Ni$_4$Si (space group No. 65)
functional: DFT-LDA
R at 589 nm: 57.93 %
RI at 589 nm: 2.470
extinction coefficient κ (λ = 589 nm): 3.383
RI at 193 nm: 1.251
extinction coefficient κ (λ = 193 nm): 1.901

AgCuCdSnSe$_4$ (space group No. 82)
functional: r2SCAN meta-GGA
R at 589 nm: 19.67 %
RI at 589 nm: 2.339
extinction coefficient κ (λ = 589 nm): 0.706
RI at 193 nm: 1.987
extinction coefficient κ (λ = 193 nm): 1.862

Nb$_5$Pd (space group No. 123)
functional: r2SCAN meta-GGA
remark: doubtful: two programs disagree under PBEsol
R at 589 nm: 65.18 %
RI at 589 nm: 2.827
extinction coefficient κ (λ = 589 nm): 4.223

rutile titanium dioxide (space group No. 136)
functional: HSE06 hybrid DFT
remark: doubtful: two programs disagree under PBEsol
R at 589 nm: 17.41 %
RI at 589 nm: 2.432
extinction coefficient κ (λ = 193 nm): 1.721
measured: refractive index = 2.903 (rutile, at 589 nm, higher of two principal indices)

NiIrGe$_2$ (space group No. 26), (1+1) SL
functional: r2SCAN meta-GGA
R at 589 nm: 49.64 %
RI at 589 nm: 3.442
extinction coefficient κ (λ = 589 nm): 2.758
RI at 193 nm: 1.842
extinction coefficient κ (λ = 193 nm): 2.536

NiAs-type IrSn (space group P63/mmc)
functional: revTPSS
R at 589 nm: 59.10 %
RI at 589 nm: 2.126
extinction coefficient κ (λ = 589 nm): 3.320
RI at 193 nm: 1.498
extinction coefficient κ (λ = 193 nm): 2.394

HfTaMn$_2$ (space group No. 123)
functional: OFR2
R at 589 nm: 56.79 %
RI at 589 nm: 4.796
extinction coefficient κ (λ = 589 nm): 3.287
RI at 193 nm: 1.296
extinction coefficient κ (λ = 193 nm): 2.956

MnP-type nickel germanide
functional: LAK
R at 589 nm: 54.91 %
RI at 589 nm: 3.285
extinction coefficient κ (λ = 589 nm): 3.283
RI at 193 nm: 1.176
extinction coefficient κ (λ = 193 nm): 2.445

Ir$_2$Ni$_4$Al$_2$C (space group No. 123)
functional: TPSS
R at 589 nm: 57.87 %
RI at 589 nm: 2.711
extinction coefficient κ (λ = 589 nm): 3.459
RI at 193 nm: 2.209
extinction coefficient κ (λ = 193 nm): 1.831

ZnGaPO (space group No. 26)
functional: DFT (PBEsol)
R at 589 nm: 25.76 %
RI at 589 nm: 2.926
extinction coefficient κ (λ = 589 nm): 0.594
RI at 193 nm: 1.877
extinction coefficient κ (λ = 193 nm): 2.215

MnFeCoGa (space group I-4m2), 3 + 3 superlattice
functional: r2SCAN meta-GGA
R at 589 nm: 50.50 %
RI at 589 nm: 3.043
extinction coefficient κ (λ = 589 nm): 2.871
RI at 193 nm: 1.620
extinction coefficient κ (λ = 193 nm): 1.823

Cu$_3$Ni$_3$Sn$_2$ (space group No. 164), (2+2) SL
functional: DFT (PBEsol)
R at 589 nm: 55.51 %
RI at 589 nm: 2.286
extinction coefficient κ (λ = 589 nm): 3.124
RI at 193 nm: 1.496
extinction coefficient κ (λ = 193 nm): 2.219

Sc$_2$Ti$_2$GaGe (space group No. 99), (1+1) SL
functional: r2SCAN meta-GGA
R at 589 nm: 49.90 %
RI at 589 nm: 3.060
extinction coefficient κ (λ = 589 nm): 2.819
RI at 193 nm: 1.962
extinction coefficient κ (λ = 193 nm): 2.302

Zr$_3$Sn (space group No. 194)
functional: r2SCAN meta-GGA
R at 589 nm: 54.25 %
RI at 589 nm: 3.249
RI at 193 nm: 1.502
extinction coefficient κ (λ = 193 nm): 2.482

Zr$_2$Nb$_2$AlGa (space group No. 99), (1+1) SL
functional: DFT-LDA
R at 589 nm: 50.22 %
RI at 589 nm: 3.419
extinction coefficient κ (λ = 589 nm): 2.819
RI at 193 nm: 1.717
extinction coefficient κ (λ = 193 nm): 1.823

CdTi$_2$Si (space group No. 166)
functional: DFT (PBEsol)
R at 589 nm: 49.48 %
RI at 589 nm: 2.888
extinction coefficient κ (λ = 589 nm): 2.784
RI at 193 nm: 1.023
extinction coefficient κ (λ = 193 nm): 2.241

LiSeAsS (space group No. 6)
functional: HSE06 hybrid DFT
remark: doubtful
R at 589 nm: 56.32 %
extinction coefficient κ (λ = 589 nm): 3.223

TaPt$_2$Ni (space group No. 139)
functional: r2SCAN meta-GGA
R at 589 nm: 53.13 %
RI at 589 nm: 5.172
extinction coefficient κ (λ = 589 nm): 2.458
RI at 193 nm: 1.353
extinction coefficient κ (λ = 193 nm): 2.261

cubic strontium titanate
functional: r2SCAN meta-GGA
remark: doubtful: two programs disagree under PBEsol
R at 589 nm: 18.96 %
extinction coefficient κ (λ = 193 nm): 0.822

PtAg$_3$ (space group No. 221)
functional: r2SCAN meta-GGA
R at 589 nm: 60.65 %
RI at 589 nm: 1.841
extinction coefficient κ (λ = 589 nm): 3.262
extinction coefficient κ (λ = 193 nm): 1.339

Ga2SnBi2 (space group I4/mmm)
functional: DFT (PBEsol)
R at 589 nm: 84.06 %
RI at 589 nm: 1.875
extinction coefficient κ (λ = 589 nm): 6.229
RI at 193 nm: 0.339
extinction coefficient κ (λ = 193 nm): 2.071

Ga$_4$N$_2$PAs (space group No. 38)
functional: r2SCAN meta-GGA
R at 589 nm: 25.53 %
RI at 589 nm: 3.013
extinction coefficient κ (λ = 589 nm): 0.283
RI at 193 nm: 2.400
extinction coefficient κ (λ = 193 nm): 2.224

ScTiGe (space group No. 129)
functional: optPBE-vdW
R at 589 nm: 54.79 %
RI at 589 nm: 3.548
extinction coefficient κ (λ = 589 nm): 3.272
RI at 193 nm: 1.645
extinction coefficient κ (λ = 193 nm): 2.545

PtCu$_3$ (space group No. 139)
functional: DFT (PBEsol)
R at 589 nm: 65.73 %
RI at 589 nm: 2.239
extinction coefficient κ (λ = 589 nm): 3.955
extinction coefficient κ (λ = 193 nm): 1.746

InAl$_2$NAs$_2$ (space group No. 156)
functional: revTPSS
R at 589 nm: 29.15 %
RI at 589 nm: 3.292
extinction coefficient κ (λ = 589 nm): 0.405
RI at 193 nm: 1.698
extinction coefficient κ (λ = 193 nm): 2.452

W3Pb (space group Pm-3n)
functional: r2SCAN meta-GGA
R at 589 nm: 55.03 %
RI at 589 nm: 4.560
RI at 193 nm: 1.859
extinction coefficient κ (λ = 193 nm): 2.358

Al$_2$SnBi$_2$ (space group No. 139)
functional: DFT-LDA
R at 589 nm: 81.31 %
RI at 589 nm: 1.844
extinction coefficient κ (λ = 589 nm): 5.601
RI at 193 nm: 0.374
extinction coefficient κ (λ = 193 nm): 2.025

Ir$_2$Co$_2$SiGe (space group No. 99), (1+1) SL
functional: DFT (PBEsol)
R at 589 nm: 49.25 %
RI at 589 nm: 3.385
extinction coefficient κ (λ = 589 nm): 2.730
RI at 193 nm: 2.160
extinction coefficient κ (λ = 193 nm): 2.101

KInO2 (space group P63/mmc)
functional: HSE06+BSE
R at 589 nm: 11.78 %
RI at 589 nm: 2.045

NiZnGa (space group No. 131)
functional: DFT (PBEsol)
R at 589 nm: 40.39 %
RI at 589 nm: 2.009
extinction coefficient κ (λ = 589 nm): 2.104
RI at 193 nm: 1.048
extinction coefficient κ (λ = 193 nm): 2.049

AgAu$_2$InBi$_2$ (space group No. 115)
functional: r2SCAN meta-GGA
R at 589 nm: 70.78 %
RI at 589 nm: 1.813
extinction coefficient κ (λ = 589 nm): 4.111
extinction coefficient κ (λ = 193 nm): 1.807

TaZn$_2$Tl (space group No. 123)
functional: MGGAC
R at 589 nm: 51.81 %
RI at 589 nm: 4.197
extinction coefficient κ (λ = 589 nm): 2.798
RI at 193 nm: 1.436
extinction coefficient κ (λ = 193 nm): 3.141